{"formula": "(111)-oriented copper with 1.5 × 10¹⁴ fluorine atoms/cm² added to its bare surface", "case": "recoil ejection of Cu from the surface, kick along the outward normal to the Cu atom, which has 9 Cu-Cu and 1 Cu-F bonds to the surface and lies 1.40 Å below the highest atom, 0.66 nm² cell at 0 K, one trajectory after a recoil of 5.706 eV", "xc": "r2SCAN molecular dynamics", "remark": "may be off, as the trajectory didn't conserve energy well", "height of the Cu atom above its initial position at 13.99 fs [angstrom]": 0.57, "height of the Cu atom above its initial position at 25.69 fs [angstrom]": 1.02, "height of the Cu atom above its initial position at 40.74 fs [angstrom]": 1.54, "height of the Cu atom above its initial position at 57.29 fs [angstrom]": 2.06, "height of the Cu atom above its initial position at 76.2 fs [angstrom]": 2.58, "height of the Cu atom above its initial position at 95.81 fs [angstrom]": 3.03}